DFT results

Formula	Space group	Functional	Calculated band gap [eV]
Cd2ZnSeTe2	Imm2	r²SCAN	1.06